Calculated properties

| Crystal | Case | Method | Remark | Harmonic wavenumber [cm-1] |
|---|---|---|---|---|
| Q³ α-cristobalite SiO2(101) surface (4.9 SiOH nm⁻²) | gain peak (mostly the Mo-H stretch of MoH bonded to two N and O) in the infrared difference spectrum (after less before, reacting groups only, field normal to the surface, 20 cm-1 line width) of the step O-Mo(NMe2)3* → O-MoH(NMe2)2* + MeN=CH2 (earlier: Mo(NMe2)4 binds at O-H and loses NMe2 as HNMe2), 1.6 nm² surface cell | r2SCAN+rVV10 | such values missed their lab check in r2SCAN+rVV10; the product may have lower forms | 1810 |